Simulation summary

formula; symmetry; functional; remark; result
SnCsF3; R3m; r2SCAN meta-GGA; -; net magnetic moment 0.00 μB/atom
Pd11Co14Lu3; P4/mmm; DFT (PBEsol); the magnetic order is undecided; net magnetic moment 0.91 μB/atom
CrMoO4F4; Amm2; r2SCAN+rVV10; -; volume 12.5 Å³/atom
NbSr5N5; Pbcm; HSE06 hybrid DFT; -; calculated band gap 2.22 eV
RhPS; P213; DFT (PBE); -; net magnetic moment 0.00 μB/atom
CaAu; Cmcm; r2SCAN meta-GGA; -; "density 7.81 g/cm³; energy above competing phases -43 meV/atom; cohesive energy 3.60 eV/atom; states at Fermi level 0.63 per eV per atom"
FeLi2F5; C2/c; r2SCAN+U; -; volume 10.4 Å³/atom
BiCsO2; C2/c; r2SCAN+rVV10; -; volume 23.4 Å³/atom
Cs2GeP2; Ibam; DD-RSH-CAM with spin-orbit coupling; -; calculated band gap 2.46 eV
Zn4RbAs3; P-6m2; r2SCAN+rVV10; -; "density 5.31 g/cm³; energy above competing phases 32 meV/atom; cohesive energy 2.44 eV/atom"
VO2; P63/mmc; r2SCAN+U; -; "largest atomic moment 0.83 μB; magnetisation 0.14 T; size of the spin polarisation at Fermi level 100 %; lead of parallel spins over the best other order 47 meV per magnetic atom"
MnBeCl4; Pc; r2SCAN+U; -; volume 24.8 Å³/atom